Simulation summary

single adsorbed titanium atom on (110)-oriented tungsten strained 3% in biaxial tension | r2SCAN+rVV10 | shortest distance to an W atom at the transition state of the lowest-barrier hop 2.52 angstrom | hTS of the easiest hop (zero at the clean surface's outermost atom) 2.01 angstrom | Bader partial charge at the lowest-barrier hop's transition state 0.81 e | adatom local spin magnetic moment, magnitude, by Hirshfeld analysis at the saddle of the minimum-barrier hop 1.26 Bohr magnetons